DFT results

Q: What does B3LYP-D4/C-PCM with 12 explicit outer waters give for Hf(C6H5O7)(H2O)5⁺ (aq) (square antiprismatic, singlet, ligand bound by 1 alcohol O and 2 carboxyl O, protonated at carboxyl O; ligand, in any protonation state: citrate)?
A: The mean Hf–O bond length to the ligand's alcohol group is 2.093 angstrom, the mean coordination bond length ⟨Hf–O(carboxyl)⟩ is 2.182 angstrom, the average Hf–O_w bond distance is 2.264 angstrom, the number of hydrogen bonds donated to outer-sphere water molecules is 9 and the no. of H-bonds accepted from outer H₂O is 7.